Simulation summary

compound & space group & system & functional & remark & result \\
\hline
rock-salt NbN & - & - & LDA & doubtful & density of states within about 0.2 eV of the Fermi energy 0.420 states/eV per atom \\
InGa2AlSe6 & R3 & -1% uniaxial strain along [0001] & LDA & doubtful: the k-mesh, or the interpolation on it, may be too coarse & density of states within about 0.2 eV of the Fermi energy 0.012 states/eV per atom \\
CoSiH3 & Cmcm & at 4 GPa & rVV10 & - & density of states within about 0.2 eV of the Fermi energy 0.117 states/eV per atom \\
CoFeIrSi & F$\bar{4}$3m & - & WC & - & density of states within about 0.2 eV of the Fermi energy 1.086 states/eV per atom; average band velocity magnitude at E$_{F}$ 2.428 10⁵ m/s; electron spin polarization in an energy window around E$_{F}$ -60.94 %; largest single-site spin moment (m$_{max}$) 2.628 Bohr magnetons \\
PtInTl & F-43m & - & PBE & - & density of states within about 0.2 eV of the Fermi energy 0.430 states/eV per atom; average band velocity magnitude at E$_{F}$ 9.138 10⁵ m/s \\
Mo$_{3}$W$_{4}$ & Fmmm & biaxially strained by +1% in the (001) plane, cell otherwise fixed & PBEsol & - & density of states within about 0.2 eV of the Fermi energy 0.536 states/eV per atom; strain-induced change in total energy 6.346 meV/atom; mean in-plane stress σ$_{∥}$ (positive = tensile) 6.681 GPa \\
MoSSe & - & two-dimensional structure, lattice parameters set to ZrSSe values & PBE & doubtful & density of states within about 0.2 eV of the Fermi energy 0.890 states/eV per atom \\
AlAg$_{5}$Sc$_{2}$ & R$\bar{3}$m & ε_[11$\bar{2}$0] = -3%, uniaxial & RPBE & - & density of states within about 0.2 eV of the Fermi energy 0.609 states/eV per atom \\
Al$_{5}$Rh$_{4}$Ni & P4/m & - & PBEsol & - & density of states within about 0.2 eV of the Fermi energy 0.405 states/eV per atom \\
WTa & Cmmm & biaxially strained by -3.6% in the (100) plane, cell otherwise fixed & r2SCAN & - & density of states within about 0.2 eV of the Fermi energy 0.580 states/eV per atom; average band velocity magnitude at E$_{F}$ 7.789 10⁵ m/s \\
ReWO$_{6}$ & P4/mmm & 3 GPa & PBE & - & density of states within about 0.2 eV of the Fermi energy 0.170 states/eV per atom \\
TiTaC$_{2}$ & P4/mmm & - & PBEsol & - & density of states within about 0.2 eV of the Fermi energy 0.296 states/eV per atom; average band velocity magnitude at E$_{F}$ 6.951 10⁵ m/s \\